{"formula": "TaTeI3", "sg": "C2/c", "case": "interstitial H", "xc": "the study of a defect (r2SCAN+rVV10, against HSE06's band edges)", "defect's formation energy in mid-gap, under the growth that favours it [eV]": 1.48}
{"formula": "CoSbS (cobalt sulfoantimonide)", "sg": "P213", "case": "iron-for-cobalt substitution", "xc": "the study of a defect (r2SCAN, against HSE06's band edges)", "defect's formation energy in mid-gap, under the growth that favours it [eV]": 0.73}
{"formula": "kyanite (Al2SiO5)", "case": "hydrogen at an interstitial site", "xc": "the study of a defect (r2SCAN, against HSE06's band edges)", "defect's formation energy in mid-gap, under the growth that favours it [eV]": 1.79}
{"formula": "2H-aluminum monophosphide", "case": "silicon-for-phosphorus substitution", "xc": "the study of a defect (r2SCAN+rVV10, against HSE06's band edges, with one trapped carrier's self-interaction removed)", "defect's formation energy in mid-gap, under the growth that favours it [eV]": 1.06}
{"formula": "Cs2Cd3TeS3", "sg": "Pna21", "case": "sodium-for-cadmium substitution", "xc": "the study of a defect (r2SCAN+rVV10, against HSE06's band edges, with one trapped carrier's self-interaction removed)", "defect's formation energy in mid-gap, under the growth that favours it [eV]": 0.09}
{"formula": "Ba3ScSb3", "sg": "Cmce", "case": "hydrogen at an interstitial site", "xc": "the study of a defect (r2SCAN+rVV10, against HSE06's band edges)", "defect's formation energy in mid-gap, under the growth that favours it [eV]": 1.03}
{"formula": "AgInGeS4", "sg": "Pna21", "case": "gallium-for-germanium substitution", "xc": "the study of a defect (r2SCAN, against HSE06's band edges, with one trapped carrier's self-interaction removed)", "defect's formation energy in mid-gap, under the growth that favours it [eV]": 0.44}
{"formula": "Ag2SiTeO6", "sg": "R3", "case": "antimony-for-tellurium substitution", "xc": "the study of a defect (r2SCAN+rVV10, against HSE06's band edges, with one trapped carrier's self-interaction removed)", "defect's formation energy in mid-gap, under the growth that favours it [eV]": 1.13}
{"formula": "kesterite CZSiS", "case": "hydrogen at an interstitial site", "xc": "the study of a defect (r2SCAN, against HSE06's band edges)", "defect's formation energy in mid-gap, under the growth that favours it [eV]": 2.06}
{"formula": "lithium niobate-type zinc metagermanate", "case": "lithium at an interstitial site", "xc": "the study of a defect (r2SCAN, against HSE06's band edges)", "defect's formation energy in mid-gap, under the growth that favours it [eV]": 0.95, "mid-gap cost of interstitial Li from its element [eV]": -1.55}
{"formula": "HgCd7Te8", "sg": "F-43m", "case": "interstitial H", "xc": "the study of a defect (r2SCAN+rVV10, against HSE06's band edges)", "defect's formation energy in mid-gap, under the growth that favours it [eV]": 1.71}
{"formula": "dimorphite (tetraarsenic trisulfide)", "sg": "Pnma", "case": "phosphorus-for-sulfur substitution", "xc": "the study of a defect (r2SCAN+rVV10, against HSE06's band edges)", "defect's formation energy in mid-gap, under the growth that favours it [eV]": 1.15}
{"formula": "NaBC", "sg": "P63/mmc", "case": "hydrogen at an interstitial site", "xc": "the study of a defect (r2SCAN, against HSE06's band edges)", "defect's formation energy in mid-gap, under the growth that favours it [eV]": 2.04}
{"formula": "TlNdS2", "sg": "R-3m", "case": "hydrogen at an interstitial site", "xc": "the study of a defect (r2SCAN+rVV10, against HSE06's band edges)", "defect's formation energy in mid-gap, under the growth that favours it [eV]": 1.49, "formation energy of interstitial H⁺ at the valence-band top [eV]": 0.91}
{"formula": "CuAlSi2As4", "sg": "I-4", "case": "interstitial H", "xc": "the study of a defect (r2SCAN, against HSE06's band edges)", "defect's formation energy in mid-gap, under the growth that favours it [eV]": 1.83}
{"formula": "Y2SiPoO4", "sg": "Pbcm", "case": "hydrogen at an interstitial site", "xc": "the study of a defect (r2SCAN, against HSE06's band edges)", "defect's formation energy in mid-gap, under the growth that favours it [eV]": 1.71}
{"formula": "Ca4In7RhO16", "sg": "Pm", "case": "cadmium-for-indium substitution", "xc": "the study of a defect (r2SCAN, against HSE06's band edges, with one trapped carrier's self-interaction removed)", "defect's formation energy in mid-gap, under the growth that favours it [eV]": -0.01}
{"formula": "Zn2SiO4", "sg": "Fd-3m", "case": "interstitial Na", "xc": "the study of a defect (r2SCAN, against HSE06's band edges)", "defect's formation energy in mid-gap, under the growth that favours it [eV]": 4.48, "mid-gap cost of interstitial Na from its element [eV]": 2.76}
{"formula": "Pb2ScNbO6 (PSN)", "sg": "R3", "case": "thallium-for-lead substitution", "xc": "the study of a defect (r2SCAN, against HSE06's band edges)", "defect's formation energy in mid-gap, under the growth that favours it [eV]": -0.23}
{"formula": "AlTe (aluminium monotelluride)", "sg": "P63/mmc", "case": "hydrogen at an interstitial site", "xc": "the study of a defect (r2SCAN+rVV10, against HSE06's band edges)", "defect's formation energy in mid-gap, under the growth that favours it [eV]": 1.25}
{"formula": "Ga4As2S3", "sg": "Cmc21", "case": "germanium-for-arsenic substitution", "xc": "the study of a defect (r2SCAN+rVV10, against HSE06's band edges, with one trapped carrier's self-interaction removed)", "defect's formation energy in mid-gap, under the growth that favours it [eV]": 0.74}
{"formula": "Cu3HgTeI3", "sg": "R3m", "case": "hydrogen at an interstitial site", "xc": "the study of a defect (r2SCAN, against HSE06's band edges)", "defect's formation energy in mid-gap, under the growth that favours it [eV]": 1.51}
{"formula": "SnGe2O6", "sg": "P42/mnm", "case": "interstitial F", "xc": "the study of a defect (r2SCAN, against HSE06's band edges)", "defect's formation energy in mid-gap, under the growth that favours it [eV]": 3.94, "mid-gap cost of interstitial F from its element [eV]": 1.52}
{"formula": "Sr2HfSiO6", "sg": "Fm-3m", "case": "interstitial Ag", "xc": "the study of a defect (r2SCAN, against HSE06's band edges)", "defect's formation energy in mid-gap, under the growth that favours it [eV]": 7.67, "mid-gap cost of interstitial Ag from its element [eV]": 7.67}